Simulation summary

| Crystal | Case | Method | Remark | Result |
|---|---|---|---|---|
| α-cristobalite SiO2 cut along the (101) plane and hydroxylated to 4.9 Q³ Si–OH groups per nm² | etch step (*O)2SiCl2 + HCl(g) + H2O(g) → (*O)SiCl3 + *OH + H2O(g) (HCl breaking the Si-O back bond, with H2O as the proton's relay; once the site has reacted with 1 HCl), cell area 1.63 nm² | r2SCAN+rVV10 | - | shift in the out-of-plane dipole per cell relative to the pre-step surface (positive toward vacuum, after reaction and loss of any volatile product) 0.20 e Å |
| Si(100)(2×1) with two Br atoms per dimer (one on each Si) | etch step (*Si)2(*SiBr)SiBr + H2O(g) → (*Si)2(*SiBr)Si(OH) + HBr(g) (H2O replacing Br), cell area 1.18 nm² | r2SCAN+rVV10 | the saddle covers only a later part of the step; the saddle may be that of another motion | difference in outward supercell dipole between the transition state and the starting surface (TS minus surface) 0.00 e Å; net charge on the reacting Si atom at the transition state from Hirshfeld population analysis 0.16 e; net charge on the reacting Br atom at the transition state from Hirshfeld population analysis -0.13 e; net charge on the reacting O atom at the transition state from Hirshfeld population analysis -0.24 e; net charge on the reacting H atom at the transition state from Hirshfeld population analysis 0.04 e |